Computed values

Calculations on a shorted capacitor of wurtzite Al0.67Sc0.33N (0001) on Mo(110) and under Ru(0001) (8 cation planes thick, ordered alloy with zigzag chains of the rarer cation, bcc Mo and hcp Ru strained to fit the film, abrupt single-domain model, at the bottom electrode) with TASK on r2SCAN+rVV10 geometries (remark: the same calculation in r2SCAN+rVV10 missed its lab check; includes any change in the interface's bonding) yield a ΔφBn on switching P from pointing toward the electrode to pointing away from it of -0.32 eV.
Calculations on the band of the B-O stretch of OH bonded to B and Hf (mixed with the Si-O stretch of O bonded to B and Si; one mode per cell) at the reacting site after the step B-O-H* + HfCl4 → B-O-HfCl3* + HCl (earlier: BCl3 binds at O-H and loses Cl as HCl, then H2O replaces the grafted group's Cl with OH, releasing HCl (twice)) on α-cristobalite SiO2(101) with 4.9 single silanols per nm² (1.6 nm² cell) with PBEsol (remark: not checked against measurements; the product may have lower forms) yield an absolute IR intensity A per cell (E-field perpendicular to the surface) of 6.6 km/mol.
Calculations on the Mg-Cl pair (Mg_Zr–Cl_O) in monoclinic zirconium(IV) oxide (charge 0, spin 1/2, on the O site with 3 Zr at a mean 2.09 Å, about C1 symmetry, nucleus: Zr with 6 O at 2.05 to 2.25 Å and 1 Cl at 2.67 Å, 5.1 Å from the atom with the most spin) with r2SCAN on HSE06 geometries (remark: this charge is never the stable one) yield a ⁹¹Zr quadrupole coupling constant CQ of -44.1 MHz and an integrated spin magnetization in the atom's Voronoi volume of 0.008 electrons.
With B2GP-PLYP-D3(BJ)//ωB97X-D3(BJ), we obtain for the gas-phase ion-pair formation e⁻ + Sc(NMe2)2(OH) → Sc(NMe2)2⁺ + OH⁻ + e⁻ (remark: not checked against measurements) a thermochemical threshold at 0 K of 9.15 eV.
With r2SCAN+rVV10, we obtain for H-passivated 4H-SiC(000-1), one H on each outermost C, after 12.2 H per nm² have been taken up (cell area 0.98 nm²) (remark: a rebuilt layer, which a real surface needn't reach; on the hexagonally stacked one of this polytype's two terraces; this method missed its lab check on level shifts) an energy of the highest occupied electronic state in the slab's upper half, with the vacuum level at zero of -4.81 eV and a LUMO energy of the top half of the slab with respect to the vacuum level of -1.88 eV.
With B3LYP-D4/C-PCM with no outer waters, we obtain for aqueous [TeO(C2H5NO2)(OH)2] (seesaw, singlet, ligand bound by 1 carboxyl O, protonated at amine N; ligand, in any protonation state: glycinate) a d(Te–O_carboxyl) of 2.478 Å, a Te–O(oxo) bond distance of 1.857 Å, a shortest Te–O(hydroxide) distance of 1.989 Å and a longest Te–O(hydroxide) bond length of 1.998 Å.
With r2SCAN on r2SCAN+rVV10 geometries, we obtain for an N atom (bonded to 2 C and Hf, and to Ta of the surface; N-C 1.47 to 1.48 Å, N-Hf 2.13 Å, N-surface Ta 2.37 Å) of intact adsorbed Hf(NEtMe)4 on clean (100) facet of the cubic polymorph of TaN (distorted structure) (coverage = 0.65/nm2) (remark: the thin slab distorts; the surface is metastable, as it has a lower form) a ground-state QTAIM charge of N of -1.29 e.
With PBE0-D3(BJ) on r2SCAN+rVV10 geometries, we obtain for one triplet O2 molecule in silicon-rich hydrogenated amorphous silicon nitride (SiN:H) with 13% H (modelled as Si52N56H16) (at one cell's lowest site, centred 2.04 Å from the nearest atom of the undisturbed glass, closest contact O to H 2.13 Å) (remark: not checked against measurements; the glass is a bond-switching model; the search can miss sites where the gas takes an electron or reacts) a solution energy E_sol (gas-phase reference, negative = bound) of 0.15 eV.